DFT results

| Formula | Case | Method | Remark | Result |
|---|---|---|---|---|
| N$_{2}$H$_{4}$* dissociation to NH$_{2}$NH* + H* on F/Mo(110) with 10.7 F atoms/nm² | supercell area of 1.12 nm² | harmonic transition-state theory on r2SCAN+rVV10//rev-vdW-DF2 | the same calculation in rev-vdW-DF2 missed its lab check on clean surfaces' barriers; the layer has a lower arrangement that the search missed; the layer rearranges into a higher form than its reference, and a lower one may exist | log10 k$_{fwd}$ (s⁻¹) at 200 °C 5.4; log10 k$_{fwd}$ (s⁻¹) at 300 °C 6.8; log10 k$_{fwd}$ (s⁻¹) at 400 °C 7.7; log10 of the backward rate constant in site⁻¹ s⁻¹ at 300 °C and unit coverages -1.7 |
| the reaction (Cp)* + O* → cyclo[CCHCHCHCH]* + OH* on Ru(10-11) | - | harmonic transition-state theory on RPBE//rev-vdW-DF2 | - | log10(k$_{f}$/s⁻¹) at 200 °C, per site at unit coverages -1.3; log10(k$_{f}$/s⁻¹) at 300 °C, per site at unit coverages 1.3; log10(k$_{f}$/s⁻¹) at 400 °C, per site at unit coverages 3.1; log10 of the backward rate constant in site⁻¹ s⁻¹ at 300 °C and unit coverages 6.5 |